At the RPBE level, the rhombohedral Tb2Tc3Ga(0001) surface (R-3m, #166) shows an adsorption energy of O by RPBE of -1.02 eV, an adsorption energy of N by RPBE of -1.30 eV and an adsorption energy of N less that of O by RPBE of -0.29 eV.
According to RPBE, the triclinic Pt12AlSn11Te12(-111) surface (P1, #1) (slab: large) has an adsorption energy of O by RPBE of 0.74 eV, an adsorption energy of CO by RPBE of -0.73 eV and an adsorption energy of O less that of CO by RPBE of 1.47 eV.
According to RPBE, the orthorhombic TlCo3O6(001) surface (Cmcm, #63) (remark: relaxed again to a c axis 19% longer than its try's) has an adsorption energy of O by RPBE of 3.32 eV, an adsorption energy of Cl by RPBE of 0.37 eV and an adsorption energy of O less that of Cl by RPBE of 2.95 eV.
According to RPBE, the tetragonal Mn2Rh2Sb(115) surface (P-4m2, #115) has an adsorption energy of O by RPBE of -0.28 eV, an adsorption energy of CO by RPBE of -1.13 eV and an adsorption energy of O less that of CO by RPBE of 0.86 eV.
At the RPBE level, the (01-12) surface of Fe2Rh3Al (P-3m1) (slab: large) shows an adsorption energy of O by RPBE of -0.13 eV.
At the RPBE level, the tetragonal TiNi15Cu14H16(001) surface (P4, #75) shows an adsorption energy of O by RPBE of -0.29 eV, an adsorption energy of CO by RPBE of -0.97 eV and an adsorption energy of O less that of CO by RPBE of 0.68 eV.
At the RPBE level, the (001) surface of NaAlSi (P4/nmm) shows an adsorption energy of O by RPBE of -0.65 eV.
At the RPBE level, the trigonal Y3Cd2Ga4Ge2(0001) surface (P-3m1, #164) shows an adsorption energy of O by RPBE of 1.18 eV.
According to RPBE, the orthorhombic Rh3In5AlTe(100) surface (Fmm2, #42) has an adsorption energy of O by RPBE of 0.01 eV, an adsorption energy of CO by RPBE of -1.42 eV and an adsorption energy of O less that of CO by RPBE of 1.42 eV.